First-principles data

When the recoil ejection of O from the surface of surface obtained by adding 0.8 O atoms per nm² to bare Al(100) (kick along the outward normal to the O atom, which has 3 O-Al bonds to the surface and is outermost, 1.27 nm² cell at 0 K, one trajectory after a recoil of 9.129 eV) is calculated with r2SCAN molecular dynamics, the O restoring force (t = 61.21 fs) is 0.39 eV/Å.